First-principles data

At the r2SCAN level, WSrN3 [P1] shows a band gap pressure coefficient of 21.9 meV/GPa, a calculated derivative of the band gap with respect to ln V of -2.26 eV, a calculated volume deformation potential of the minimum direct band gap of -1.45 eV and a bulk modulus of elasticity of 103 GPa.
According to r2SCAN, Ni3SrAs2 [C2/m] has a color coordinate L* of 73, a CIE a* of -1, a b* (CIELAB color) of 5 and a CIELAB chroma of 5.
At the r2SCAN level, Sn2In3AgS8 [R3m] shows a formation energy per atom of -0.57 eV per atom.
According to r2SCAN, Al3ScY2 [P4/mmm] has an avg. Bader charge (Y) of 1.32 e, an avg. Bader charge (Sc) of 1.30 e and an avg. Bader charge (Al) of -1.31 e.
According to r2SCAN, ScRhIrGa [F-43m] has an optical reflectivity R at 450 nm of 41 %, an optical reflectivity R at 550 nm of 46 %, an optical reflectivity R at 633 nm of 57 % and an optical reflectivity R at 650 nm of 58 %.
At the r2SCAN level, CuY2Ge4O12 [P-1] shows a compression modulus of 102 GPa.
At the r2SCAN+rVV10 level, Sn2MgSe4 [C2] shows a C44 of 2.2 GPa, a C55 of 11.6 GPa, a C66 of 15.6 GPa, a C15 of -1.4 GPa, a C25 of -2.4 GPa and a C35 of 5.6 GPa.
At the r2SCAN shifted to the HSE06 gap level, K2OHCl [P2_1/m] shows a zero-frequency electronic refractive index of 1.52, a high-frequency dielectric constant ε∞ of 2.31, a refractive index n (λ = 589 nm) of 1.53, a birefringence Δn at long wavelengths of 0.009, a Δn(589 nm) of 0.008 and an Abbe number Vd of 53.
According to r2SCAN, elpasolite InKCs2F6 has a me* of 0.56 m₀.
At the r2SCAN level, Ta3Nb2W3 [Immm] shows a hyperbolic window width of 0.00 eV and a ⟨ε2^inter⟩ (800–2500 nm) of 32.
At the r2SCAN level, Zr6PtAl2 [P-62m] shows an imaginary dielectric function ε2 (interband only) at 3 eV of 14 and an imaginary dielectric function ε2 (interband only) at 5 eV of 9.0.
According to r2SCAN+SOC, CuRhFe [P4/nmm] has a spin magnetisation of 1.21 T.
According to r2SCAN, La3NbO7 [Cmcm] has a me* of 2.00 m₀.
According to r2SCAN+U, SrMnO4B [Pnma] has an atomic volume of 11.8 Å3/atom.
At the r2SCAN level, La2IrPd3Ge4 [P-4m2] shows an ε′(633 nm) of -4.2 and an absorptive part ε2 of the complex permittivity for 633 nm light of 15.
According to r2SCAN+rVV10, PaTl2Sb2S6 [C2/m] has a splitting between the top valence band and the next same-spin band of 1.30 eV and a magnitude of the VBM offset between spin channels of 1.36 eV.